(101)-oriented AgZr4 surface (space group I4/m, #87), 3.6 Å thick
functional: GGA-PBEsol
mean distance to the closest neighbouring atom: 2.669 Å
distance between the top and bottom atomic planes of the slab: 2.643 Å
separation of the closest pair of atoms: 2.579 Å

(110)-oriented PdPt2 surface (space group I4/mmm, #139), 5.9 Å thick
functional: MS-B86bl
N(E) within ~0.2 eV of E_F: 1.901 states/eV per atom

Zn5MgTe6 (space group P3m1, #156), Ga on the Zn site (site 2 of 5), 1 out of 15
functional: DFT-LDA
remark: doubtful: it includes the strain energy of another functional's geometry
energy of substitution: 0.71 eV

GaInCu2Te4 (space group I-42m, #121), Si on the Ga site, 1 out of 4
functional: SOGGA
remark: doubtful: it includes the strain energy of another functional's geometry
energy of substitution: 1.31 eV

(010)-oriented Mo4V surface (space group C2/m, #12), 6.6 Å thick
functional: HSEsol+SOC
remark: doubtful: it includes the strain energy of another functional's geometry
surface energy σ: 3.62 J m-2

HfTeSe4, 2D slab
functional: AM05
conduction band minimum below the vacuum level: 4.60 eV

LaBaTe2 (space group R-3m, #166), P on the Te site, 1 out of 14
functional: PET-OMAD-S (machine-learned potential)
energy of substitution: 0.16 eV

GaTi4C2S (space group P-6m2, #187), Hg on the Ga site, 1 out of 4
functional: HSE06 hybrid DFT
energy of substitution: 0.84 eV